{"formula": "La-doped 180° (010) domain wall (La on the Hf site) in the polar orthorhombic Pca2_1 phase of HfO2", "case": "tetragonal pattern kept, polar layers in register, -2% biaxial strain across the polar axis, charge -1, defect at (0, 0, 0) of the non-polar parent cell, one defect per 52 Å² of wall", "xc": "r2SCAN on r2SCAN+rVV10 geometries", "remark": "not checked against measurements; the wall slides freely from some places; uncorrected for its images' field, which can attract the wall", "defect–wall interaction energy, with attraction counted as positive [eV]": 0.346}
{"formula": "the aqueous cleavage of the Ge-O bond of Ge(OH)-OGeOH (a cluster model of GeO) by F⁻", "case": "3 further explicit waters, etchant at 1 mol/L, associative path", "xc": "ωB97M-V/SMD//B3LYP-D4", "remark": "this method missed its lab check", "Gibbs energy of the fourth transition state relative to the separated reactants (Ge-F forms and Ge-O breaks, 25 °C) [kJ/mol]": 40.9, "product-complex free energy at 25 °C, referenced to the free reactants [kJ/mol]": -20.6}
{"formula": "transition state of the gas-phase oxidative addition WCp2 + GeH4 → WH(GeH3)Cp2", "case": "via the spin-singlet route", "xc": "ωB97X-D3(BJ)", "remark": "spin-contaminated", "magnitude of the imaginary vibrational frequency [1/cm]": 202, "q_Hirshfeld (first reactant fragment) [e]": 0.01, "first-reactant net spin population, absolute value": 0.09}
{"formula": "gas-phase oxidative addition RhCp + SiHCl3 → RhH(SiCl3)Cp", "xc": "PBE0-D3(BJ)//ωB97X-D3(BJ)", "remark": "the same calculation in ωB97M-V missed its lab check on transition metals' reaction enthalpies; an atom bridges the metal and another atom in the product", "298 K reaction enthalpy [kJ/mol]": -219.1}
{"formula": "α-cristobalite SiO2(101) with 4.9 single silanols per nm²", "case": "band of the C-H stretch of CH3 bonded to N (2 modes per cell) at the reacting site after the step O-HfCl3* + Me2NNH2 → O-HfCl2(NHNMe2)* + HCl (earlier: HfCl4 binds at O-H and loses Cl as HCl), 1.6 nm² cell", "xc": "DFT-PBEsol", "remark": "not checked against measurements; the product may have lower forms", "infrared intensity I⊥ (per cell, field perpendicular to the surface plane) [km/mol]": 1.6}
{"formula": "vacancy-compensated Ca-doped Pca2₁ Hf0.75Zr0.25O2, Ca on 3.12% of cation sites and vacancies on 1.56% of O sites", "case": "unstressed, disorder represented by a single Hf23Zr8CaO63 quasirandom cell", "xc": "DFT-r2SCAN", "remark": "not checked against measurements", "direction-averaged optical permittivity": 4.73}
{"formula": "an antiparallel bilayer of GaSe-type InS on SnSe2 sliding from AbC AccA to AbC BaaB stacking", "case": "sites lettered from the bottom, anions in capitals, strained to a common lattice", "xc": "HSE06-D3(BJ) on r2SCAN+rVV10 geometries", "remark": "not checked against measurements", "Δ(V_vac,top − V_vac,bottom) [mV]": -18.5, "reversible 2D polarisation P⊥ (half the absolute change in perpendicular dipole moment per unit area) [pC/m]": 0.082}
{"formula": "adsorbed Ti atom on free-standing monolayer 2H-WS2 under 2% biaxial compressive strain", "xc": "DFT-HSE06", "remark": "the same atoms are lower as another defect; such sites, shapes and spins missed their lab check", "total spin magnetisation (q = -1) [μ_B]": 5, "d_min(Ti–S) in charge state -1 [Å]": 2.35, "height of the Ti atom above the outermost atomic plane (q = -1) [Å]": 1.50, "Bader charge on Ti (q = -1) [e]": 0.94}
{"formula": "amorphous Ga-Zn oxide (Ga:Zn = 1:2)", "case": "O atom (bonded to 2 Ga and 1 Zn; 3.28 Å from the defect) at interstitial H (charge -1; as H on metal; nearest metals Zn at 1.6 Å, Zn at 2.0 Å, Zn at 2.7 Å, Zn at 2.9 Å and Zn at 3.0 Å)", "xc": "LAK on r2SCAN geometries", "remark": "such values missed their lab check; a learned potential made the glass; usually not the lowest form at this charge; includes a lasting rearrangement of the glass", "¹⁷O NMR quadrupolar coupling parameter C_Q [MHz]": 5.17}
{"formula": "ordered Hf0.5Zr0.5O2", "sg": "#7", "case": "complex of N substituting for O and Al substituting for Zr, polar orthorhombic phase, Hf and Zr in alternate (001) planes, charge +3, spin 1/2, on the O site with 1 Hf and 2 Zr at a mean 2.11 Å, about C1 symmetry, nucleus: N with 2 O at 1.32 to 1.35 Å and 1 Al at 1.94 Å, part of the defect and with the most spin", "xc": "r2SCAN on HSE06 geometries", "remark": "in a test radical the isotropic part was over 25% off the all-electron value", "isotropic part of the nitrogen-14 hyperfine tensor [MHz]": 55.4, "¹⁴N anisotropic hyperfine constant b (A∥ = a + 2b) [MHz]": 35.3}
{"formula": "rutile SnO2", "sg": "P42/mnm", "case": "Mg on Sn's site, net spin 2 μB at charge 0 and 1 μB at charge -1", "xc": "DFT-HSE06", "remark": "such values missed their lab check", "ΔE_rel at q = 0, initial geometry q = -1 [eV]": 0.91, "HR factor, q = 0, starting at the q = -1 geometry": 27, "effective phonon frequency ħΩ for charge state 0 in the 0/-1 configuration coordinate diagram [meV]": 27, "ΔE_rel at q = -1, initial geometry q = 0 [eV]": 1.27, "HR factor, q = -1, starting at the q = 0 geometry": 34, "effective phonon frequency ħΩ for charge state -1 in the 0/-1 configuration coordinate diagram [meV]": 32}
{"formula": "rutile TiO2", "case": "Pd substituting for Ti, charge -2, spin 1, about D2h symmetry, nucleus: Ti with 6 O at 1.86 to 2.00 Å, 3.57 Å from the atom with the most spin, mean of 4 alike", "xc": "PBEsol on HSE06 geometries", "remark": "not checked against measurements", "⁴⁷Ti QCC [MHz]": -26.1}
{"formula": "W", "sg": "#229", "case": "free-standing 1.12 nm thick (110) film, 5 layers of atoms, upper face decorated with ordered hydrogen adatoms (7 nm⁻²), J ∥ [1-1-1], T = 300 K", "xc": "DFT-r2SCAN", "remark": "not checked against measurements", "ballistic conductance per width G/W at -0.2 eV relative to the Fermi level [G₀/nm]": 12.6, "ballistic conductance per width G/W at -0.1 eV relative to the Fermi level [G₀/nm]": 14.0, "ballistic conductance per width G/W at +0.1 eV relative to the Fermi level [G₀/nm]": 15.1, "ballistic conductance per width G/W at +0.2 eV relative to the Fermi level [G₀/nm]": 15.9}
{"formula": "Sn in place of one Si atom 0.6 Å below the Si-terminated hexagonal MoSi2(10-11) surface", "xc": "r2SCAN+rVV10 on rescaled rev-vdW-DF2 geometries", "remark": "the same calculation in rev-vdW-DF2 missed its lab check on pure metals", "E_sub (Sn replacing Si, solid α-Sn and solid Si references) [eV]": -0.07, "segregation energy relative to the equivalent site 4.5 Å below the surface (negative if this site is favored) [eV]": -2.18}
{"formula": "vacancy-compensated Tb-doped Pca2₁ Hf0.5Zr0.5O2, Tb on 6.25% of cation sites and vacancies on 1.56% of O sites", "case": "unstressed, one Hf15Zr15Tb2O63 SQS, +P to −P along the lowest unconstrained path located, 32 f.u. switched", "xc": "DFT-PBEsol", "remark": "not checked against measurements", "transition-state energy for polarization switching, relative to the initial polar state [meV per formula unit]": 39.1}
{"formula": "atomic H adsorbed on Al/Sc-terminated Al3Sc(111) precovered with 2.5 acac per nm²", "case": "2.03 nm² cell, acac: acetylacetonate", "xc": "r2SCAN+rVV10//rev-vdW-DF2", "remark": "the same calculation in rev-vdW-DF2 missed its lab check on clean surfaces; the clean surface's cell may differ in width", "coverage-induced change in adsorption energy from the clean surface (positive if weaker) [eV]": 0.14}
{"formula": "HF2⁻-mediated Si–N bond scission in the SiCN model cluster Si(OH)3-N(CH3)SiH3 in water", "case": "associative attack at 1 molar etchant, with 3 more water molecules included explicitly", "xc": "LC-ωPBE-D3(BJ)/SMD//B3LYP-D4", "remark": "this method missed its lab check; the change with temperature is unreliable; ωB97M-V's Si-N barriers are far below those from measured etch rates", "log₁₀(k_TST/s⁻¹) per bond (80 °C, [etchant] = 1 M)": 2.8}
{"formula": "uncoated ZrN(100) substrate", "case": "ordered monolayer of the phosphonic acid C4H11O3P (R-PO(OH)2 → RPO3H* + ½ H2, R = butyl)", "xc": "BEEF-vdW on rev-vdW-DF2 geometries", "remark": "not checked against measurements; a small difference, which magnifies errors", "energy change per molecule added on taking the packing density from 3.18 to 3.82 per nm² (negative if energy is released) [eV]": -3.3, "energy change per molecule added on taking the packing density from 3.82 to 4.77 per nm² (negative if energy is released) [eV]": -3.9}
{"formula": "GaAlAs2 (P-4m2) with Zn on 6.25% of the Al sites (6.8×10²⁰ cm⁻³)", "case": "ordered alloy, periodic array of neutral dopants, at the undoped r2SCAN lattice, no spin-orbit coupling", "xc": "HSE06 on r2SCAN geometries", "remark": "this method missed its lab check", "calculated ΔEg on doping (host-like band edges) [eV]": -0.081}
{"formula": "non-crystalline In-Ga oxide of metal composition In:Ga = 1:1", "case": "O atom (bonded to 3 In and 1 Ga; 3.62 Å from the defect) at interstitial H (charge +1; as a hydroxyl; nearest metals In at 2.7 Å, In at 2.7 Å, In at 2.8 Å, Ga at 3.0 Å and Ga at 3.4 Å)", "xc": "HSE06 on r2SCAN geometries", "remark": "such values missed their lab check; a learned potential made the glass", "¹⁷O NMR quadrupolar coupling parameter C_Q [MHz]": -2.68}
{"formula": "aqueous-phase Si–Cl bond cleavage by H2O in a Si(SiH3)3–Cl cluster representing silicon after halogen etching", "case": "associative reaction in pure water with 2 more waters included explicitly", "xc": "r2SCAN-D4/SMD//B3LYP-D4", "remark": "this method missed its lab check", "activation free energy at 25 °C (largest rise from the reactants or any earlier minimum) [kJ/mol]": 27.2, "per-bond log10 TST rate (rate in s⁻¹) in water alone at T = 25 °C": 8.0}
{"formula": "InGaZnO4", "case": "recoiling O atom, layered, Ga/Zn-ordered structure, axes b < a < c, bonded to 2 Ga and 2 Zn, 182-atom cell at 0 K, kicked about 3° off [010], 33° from pointing at a bonded neighbour, on a line that passes 0.2 Å from the O atom 3.3 Å ahead, one trajectory after a recoil of 17.2 eV", "xc": "r2SCAN molecular dynamics", "remark": "may be off, as a trajectory didn't conserve energy well", "E_kin of the PKA at 28.59 fs [eV]": 2.20, "E_kin of the PKA at 41.48 fs [eV]": 0.12, "E_kin of the PKA at 63.89 fs [eV]": 0.15, "E_kin of the PKA at 93.38 fs [eV]": 0.56, "E_kin of the PKA at 138.98 fs [eV]": 0.21, "E_kin of the PKA at 209.51 fs [eV]": 0.09}
{"formula": "amorphous mixed oxide of indium, gallium and zinc in the atomic proportions 1:3:6", "case": "Zn atom (bonded to 4 O; 3.31 Å from the defect) at interstitial H (charge -1; as H on metal; nearest metals Zn at 1.6 Å, Zn at 1.9 Å, Zn at 2.7 Å, Ga at 2.9 Å and Zn at 3.3 Å)", "xc": "LAK on r2SCAN geometries", "remark": "such values missed their lab check; a learned potential made the glass; usually not the lowest form at this charge; includes a lasting rearrangement of the glass", "electric quadrupole interaction constant C_Q(⁶⁷Zn) [MHz]": 42.1}
{"formula": "Ti2AlC", "sg": "P63/mmc", "case": "Na migration by the vacancy mechanism, on Al's site, paired with a vacancy of Al", "xc": "DFT-r2SCAN", "remark": "a structure wasn't relaxed in its final electronic state", "QTAIM charge of Na in the ground-state configuration [e]": 0.68, "m_Na, lowest-energy state [μ_B]": 0.12, "relaxation volume Ω_rel of the lowest-energy state [Å3]": 7.6, "shortest Na–Ti interatomic distance in the most stable configuration [Å]": 2.91, "shortest Na–Al interatomic distance in the most stable configuration [Å]": 3.12}